Computed values

With r2SCAN, we obtain for intermetallic LaAl (Cmcm, no. 63) a Drude plasma energy of 2.5 eV, a ⟨v_F²⟩^(1/2) of 0.45 ×10⁶ m/s, a logarithmic average phonon frequency ω_log of 12 meV, an Allen–Dynes root-mean-square phonon frequency ω_2 of 16 meV, an electron-phonon coupling constant λ times mean square phonon energy of 61 meV² and a phonon energy at which the cumulative electron-phonon coupling λ(ω) reaches half its total of 11 meV.
Calculations on intermetallic MgAu2Ga (P6_3/mmc, no. 194) with PBEsol + spin-orbit coupling yield a Drude plasma energy of 6.1 eV, a ⟨v_F²⟩^(1/2) of 1.07 ×10⁶ m/s, a logarithmic average phonon frequency ω_log of 10 meV, an Allen–Dynes root-mean-square phonon frequency ω_2 of 14 meV, an electron-phonon coupling constant λ times mean square phonon energy of 58 meV² and a phonon energy at which the cumulative electron-phonon coupling λ(ω) reaches half its total of 9.0 meV.
Calculations on α-Ta2C (P-3m1) with r2SCAN yield a Drude plasma energy of 3.8 eV, a ⟨v_F²⟩^(1/2) of 0.61 ×10⁶ m/s, an electronic density of states N(E_F) for both spin directions of 0.21 per eV per atom, a λ of 0.19, a transport EPC parameter of 0.20 and a phonon energy at which the cumulative transport electron-phonon coupling reaches half its total of 19 meV.
With r2SCAN, we obtain for HfZr3N (Pm-3m) a Drude plasma energy of 4.3 eV, a ⟨v_F²⟩^(1/2) of 0.39 ×10⁶ m/s, an electronic density of states N(E_F) for both spin directions of 0.89 per eV per atom, a λ of 0.52, a transport EPC parameter of 0.52 and a phonon energy at which the cumulative transport electron-phonon coupling reaches half its total of 17 meV.
With PBEsol + spin-orbit coupling, we obtain for L11 PtCu (R-3m) a Drude plasma energy of 6.4 eV, a ⟨v_F²⟩^(1/2) of 0.71 ×10⁶ m/s, an electronic density of states N(E_F) for both spin directions of 0.40 per eV per atom, a λ of 0.15, a transport EPC parameter of 0.15 and a phonon energy at which the cumulative transport electron-phonon coupling reaches half its total of 17 meV.
Calculations on intermetallic Th2Pd (I4/mcm, no. 140) with PBEsol + spin-orbit coupling yield a Drude plasma energy of 3.3 eV, a ⟨v_F²⟩^(1/2) of 0.30 ×10⁶ m/s, an electronic density of states N(E_F) for both spin directions of 1.16 per eV per atom, a λ of 0.66, a transport EPC parameter of 0.64 and a phonon energy at which the cumulative transport electron-phonon coupling reaches half its total of 8.6 meV.
With r2SCAN, we obtain for intermetallic LaMg6Zn6 (Immm, no. 71) a Drude plasma energy of 4.8 eV, a ⟨v_F²⟩^(1/2) of 0.81 ×10⁶ m/s, a logarithmic average phonon frequency ω_log of 15 meV, an Allen–Dynes root-mean-square phonon frequency ω_2 of 19 meV, an electron-phonon coupling constant λ times mean square phonon energy of 88 meV² and a phonon energy at which the cumulative electron-phonon coupling λ(ω) reaches half its total of 13 meV.
Calculations on fluorite-type PtSn2 with PBEsol + spin-orbit coupling yield a Drude plasma energy of 5.4 eV, a ⟨v_F²⟩^(1/2) of 0.85 ×10⁶ m/s, an electronic density of states N(E_F) for both spin directions of 0.34 per eV per atom, a λ of 0.35, a transport EPC parameter of 0.36 and a phonon energy at which the cumulative transport electron-phonon coupling reaches half its total of 9.4 meV.
With r2SCAN, we obtain for strontium nickel copper antimonide (Sr2NiCuSb2) (P-6m2, no. 187) an ω_p (E ∥ a) of 3.8 eV and an ω_p (E ∥ c) of 0.55 eV.
Calculations on ordered IrGa0.5Al0.5 (P4/mmm, no. 123) with PBEsol + spin-orbit coupling yield an ω_p (E ∥ a) of 4.4 eV and an ω_p (E ∥ c) of 4.1 eV.
With r2SCAN, we obtain for intermetallic CaMg2Au4 (I4/mmm, no. 139) a Drude plasma energy of 5.4 eV, a ⟨v_F²⟩^(1/2) of 0.88 ×10⁶ m/s, an electronic density of states N(E_F) for both spin directions of 0.29 per eV per atom, a λ of 0.28, a transport EPC parameter of 0.29 and a phonon energy at which the cumulative transport electron-phonon coupling reaches half its total of 7.7 meV.
With r2SCAN, we obtain for tantalum germanide (Ta5Ge3) (I4/mcm, no. 140) an ω_p (E ∥ a) of 4.1 eV and an ω_p (E ∥ c) of 3.9 eV.